formula & symmetry & system & method & result \\
\hline
ZrPdNiGe & #216 & - & LDA & density of states within about 0.2 eV of the Fermi energy 0.505 states/eV per atom; mean carrier speed at the Fermi energy 4.103 10⁵ m/s \\
NaScPb₂O₆ & #146 & (10-10)-plane biaxial strain: +1% & PBEsol & min. optical phonon freq. at Γ (imag. as negative) 117.7 1/cm \\
full-Heusler Co₂FeAl & - & - & r2SCAN & V/N 11.3 Å³ per atom \\
TaCu₂In & #225 & - & r2SCAN & density of states within about 0.2 eV of the Fermi energy 0.435 states/eV per atom; mean carrier speed at the Fermi energy 4.064 10⁵ m/s \\